DFT results

crystal & space group & case & functional & remark & result \\
\hline
B1 CdSe & - & +2.4% uniaxial strain along [111] & LDA (VWN) & doubtful & density of states N(E) averaged over approximately E$_F$ ± 0.2 eV 0.243 states/eV per atom \\
Sn$_4$Hf$_3$GeN$_8$ & Pm & -0.5% biaxial strain in the (100) plane & DFT (LDA) & - & calculated direct band gap 1.597 eV \\
wurtzite MgSe & - & - & PBEsol+D3 & - & mean atomic volume 25 Å^3/atom \\
ordered GeS$_{0.25}$Se$_{0.75}$ & Pm & - & DFT (LDA) & - & reciprocal of the direction-averaged inverse hole effective mass 0.513 m0 \\